Simulation summary

r2SCAN run on (1 0 2) Ba2BrP7 surface (P21/m, monoclinic) finished: surface energy per unit area = 0.28 J/m^2
r2SCAN run on chalcopyrite magnesium silicon arsenide finished: B0 = 66 GPa
r2SCAN run on CuZn2GaTe4 (Pmn21) finished: net magnetization = 0.00 μB/atom
r2SCAN run on CaSF (Cmce) finished: theoretical density = 2.94 g/cm^3, energy relative to competing phases = 52 meV/atom, E_coh per atom = 4.85 eV/atom
r2SCAN+U run on (0 0 1) CrO36Ti17 surface (Cm, monoclinic), on: anion finished: H adsorption energy at an anion site = -1.65 eV
PBEsol, at the ground state's structure run on CaGdLuO4 (Pnma) finished: Ce(III) 5d level depth below EC (est.) = 0.39 eV
r2SCAN+U run on F6NiPr (P-1, triclinic) (remark: 4f moments left out) finished: net magnetization = 0.00 μB/atom
RPBE run on (0001) AlNiPd4Pt8 surface (R-3m, rhombohedral) finished: hydrogen adsorption energy calculated with the RPBE functional = -0.40 eV, ΔE_OH* (RPBE) = 0.84 eV, RPBE ΔΔE_ads (H − OH) = -1.24 eV
HSE06 run on Ge11S2 (Cmcm, orthorhombic) finished: computed VBM–CBM gap = 0.57 eV
r2SCAN run on AsBaLaMgO6 (F-43m, cubic) finished: atomic volume = 12.0 Å³/atom
r2SCAN run on Zr5Ge4 (P41212), (100) surface finished: surface energy per unit area = 1.79 J/m^2
r2SCAN run on Cu7Ge2 (Im-3m, cubic) finished: atomic volume = 12.3 Å³/atom
r2SCAN+rVV10 run on LiGaSiTeSe3 (P1) finished: net magnetization = 0.00 μB/atom
r2SCAN run on Ga2Ni3Te2 (R-3m, rhombohedral) finished: B0 = 45 GPa
HSE06 run on LuAP (LuAP) finished: computed VBM–CBM gap = 7.74 eV
r2SCAN+rVV10 run on VMoO5 (P4/n) finished: computed VBM–CBM gap = 1.23 eV [measured: optical gap 0.9 eV (direct allowed extrapolation, lower of two edges, photoacoustic spectroscopy)]
the study of a defect (r2SCAN, against HSE06's band edges) run on As3B4P (Pmn21, orthorhombic), point defect H(i) finished: formation energy of the defect with the Fermi level at mid-gap, under growth conditions that favour it = 2.92 eV
r2SCAN run on Mo8Tc16AlSi7 (Fm-3m), no spin finished: atomic volume = 14.0 Å³/atom
r2SCAN run on Ba4Se9Ta2 (C2/c, monoclinic) finished: theoretical density = 5.67 g/cm^3, energy relative to competing phases = 14 meV/atom, E_coh per atom = 4.81 eV/atom
HSE06 run on AgBi5O18Ta4 (Cm, monoclinic) finished: atomic volume = 13.8 Å³/atom
r2SCAN run on KNa3Pd4P8 (P-1) finished: ΔHf = -0.49 eV/atom
HSE06 run on BS3Sm (Pna21, orthorhombic) (remark: 4f levels left out) finished: computed Eg^dir = 3.39 eV
HSE06 run on Cu3S3Sc (P-31m, trigonal) finished: computed Eg^dir = 2.17 eV [measured: Cu3S3Sc (trigonal, P-3): band gap 1.86 eV (thermal gap from conductivity)]
r2SCAN run on TlCeSe2 (R-3m) finished: B0 = 39 GPa
r2SCAN run on InS6Y3 (Ia-3, cubic) finished: atomic volume = 25.0 Å³/atom
r2SCAN run on MgHgS2 (I-42d) finished: ΔHf = -0.92 eV/atom
r2SCAN run on O41Ru12Tl12 (I-4m2, tetragonal) finished: ΔHf = -1.05 eV/atom
r2SCAN+rVV10 run on GeO6Sr2Ti (P4/mmm, tetragonal) (remark: no self-trapped carrier was found) finished: stabilization energy due to electron self-trapping = 0.00 eV
r2SCAN run on GaPdRh (Pnma, orthorhombic) finished: atomic volume = 14.1 Å³/atom
r2SCAN run on W3NiGa2C (Fd-3m), (110) surface, no spin finished: surface energy per unit area = 2.33 J/m^2
the study of a defect (r2SCAN, against HSE06's band edges) run on Ca3Al2Ge3O12 (Ia-3d), interstitial Mg finished: formation energy of the defect with the Fermi level at mid-gap, under growth conditions that favour it = 3.05 eV, ΔEf of the interstitial (EF at mid-gap, μ of the pure element) = 0.22 eV
r2SCAN+rVV10 run on CsRu2Sb2 (I4/mmm), (001) surface finished: surface energy per unit area = 0.43 J/m^2